With WC, we obtain for a (0001) slab of β-Si3N4 (P63/m) (5.9 Å slab) an ionization energy of 6.19 eV. With DFT-PBE, we obtain for a neutral Hf monovacancy in Hf2TiVO8 (P2/m) (24-atom supercell) (remark: doubtful: the moment doesn't fit the electron count, so bands are partly filled on this k-mesh) a net spin moment of the cell of 1.027 μB and a largest spin moment on one atom of 0.599 μB. With DFT-PBE, we obtain for a (001) slab of Mg2MnB6 (C2/m) (12.4 Å slab) a work function of 3.66 eV. With DFT-PBE, we obtain for Ta2NbCN2 (Amm2) a volume of 11.8 Å³/atom. With MACE-MPA-0 (machine-learned potential), we obtain for Hf3ZrO8 (P1) a volume of 11.9 Å³/atom. Calculations on neutral W on the S site in WSSe (P-6m2) (24-atom supercell) with rev-vdW-DF2 yield a mean outward shift of the defect site's first shell of neighbours of -0.082 Å and a largest shift of a host atom of 0.094 Å. With DFT-r2SCAN, we obtain for a (11-20) slab of GaAl2N3 (P-3m1) (7.3 Å slab) a mean distance to the nearest neighbour of 1.962 Å, a distance between the film's outermost nuclei of 5.791 Å and a shortest distance between two atoms of 1.907 Å. With r2SCAN+rVV10, we obtain for a two-dimensional structure of VOCl (Pmmn) (2 layers thick) a largest spin moment on one atom of 1.870 μB.